Computed values

Sc2Zr5O13 (P-1)
functional: r2SCAN meta-GGA
G: 100 GPa
tensile modulus: 260 GPa

AlSb2Te2Br4 (P-1)
functional: r2SCAN+rVV10
G: 4 GPa
tensile modulus: 12 GPa

Mg3ZnS4 (Pmn21)
functional: r2SCAN meta-GGA
G: 23 GPa
tensile modulus: 62 GPa

CaS3 (P-42_1m)
functional: r2SCAN meta-GGA
G: 21 GPa
tensile modulus: 53 GPa

Pb6O(BO3)3Br (Pbcm)
functional: r2SCAN+rVV10
G: 19 GPa
tensile modulus: 49 GPa

Zr3OsO (Cmcm)
functional: r2SCAN meta-GGA
G: 81 GPa
tensile modulus: 210 GPa

YRuGa3 (Pm-3m)
functional: r2SCAN+rVV10
G: 69 GPa
tensile modulus: 174 GPa

Rb2TaNiSe4 (C2/c)
functional: r2SCAN+rVV10
G: 10 GPa
tensile modulus: 25 GPa

Sr2Ni5Cu12 (R-3m)
functional: r2SCAN meta-GGA
G: 55 GPa
tensile modulus: 143 GPa

Sr2CaTeO6 (P2_1/c)
functional: r2SCAN meta-GGA
G: 65 GPa
tensile modulus: 165 GPa

Nd8NiCr7O24 (P-1)
functional: r2SCAN+U
G: 95 GPa
tensile modulus: 244 GPa

K-phase YSiO2N (C2/c)
functional: r2SCAN meta-GGA
G: 69 GPa
tensile modulus: 175 GPa

huebnerite MnWO4
functional: r2SCAN+rVV10
G: 60 GPa
tensile modulus: 158 GPa

Bi7AuGe8Te20 (Cm)
functional: r2SCAN+rVV10
G: 16 GPa
tensile modulus: 40 GPa

Cu2ZnSnTe2S2 (C2)
functional: r2SCAN+rVV10
G: 27 GPa
tensile modulus: 72 GPa

Sc5SbTe4 (I4/m)
functional: r2SCAN+rVV10
G: 35 GPa
tensile modulus: 90 GPa

Hf2NbC3 (Pnma)
functional: r2SCAN meta-GGA
G: 209 GPa
tensile modulus: 497 GPa

NiTaO4 (I41md)
functional: r2SCAN+U
G: 91 GPa
tensile modulus: 235 GPa

K3BiAs6Se12 (P-3)
functional: r2SCAN+rVV10
G: 12 GPa
tensile modulus: 29 GPa

Zr3TlC2 (P63/mmc)
functional: r2SCAN meta-GGA
G: 97 GPa
tensile modulus: 238 GPa

CaAl2Si2-type BaCd2As2 (P-3m1)
functional: r2SCAN+rVV10
G: 30 GPa
tensile modulus: 76 GPa

V2RuGe (Ama2)
functional: r2SCAN meta-GGA
G: 118 GPa
tensile modulus: 300 GPa

CsAlO2 (Fd-3m)
functional: r2SCAN+rVV10
G: 53 GPa
tensile modulus: 137 GPa

MoSi35C36 (P3m1)
functional: r2SCAN meta-GGA
G: 189 GPa
tensile modulus: 444 GPa

Ti3Mn2Au (P4/mmm)
functional: r2SCAN meta-GGA
G: 45 GPa
tensile modulus: 115 GPa

Al15Ge16O45(BO3) (P3)
functional: r2SCAN meta-GGA
G: 73 GPa
tensile modulus: 187 GPa

CaFePH (P4/nmm)
functional: r2SCAN meta-GGA
G: 49 GPa
tensile modulus: 116 GPa

Cr3MnAl2 (P4mm), no spin
functional: r2SCAN meta-GGA
G: 130 GPa
tensile modulus: 322 GPa

NiSn2 (Pnnm)
functional: r2SCAN meta-GGA
G: 27 GPa
tensile modulus: 72 GPa

Al7W12MoO48 (P1)
functional: r2SCAN meta-GGA
G: 38 GPa
tensile modulus: 89 GPa

Zr4RuPd (P4/mmm)
functional: r2SCAN meta-GGA
G: 56 GPa
tensile modulus: 149 GPa

TaCo (R-3m)
functional: r2SCAN meta-GGA
G: 101 GPa
tensile modulus: 259 GPa